We ran MACE-MPA-0 (machine-learned potential) on tetragonal GaEr$_{2}$La (space group #123) and found that its bulk modulus K is 47 GPa.

When tetragonal Bi$_{2}$CaBa$_{4}$O$_{2}$ (space group #123) is calculated with HISS+SOC, the bulk modulus K is 41 GPa.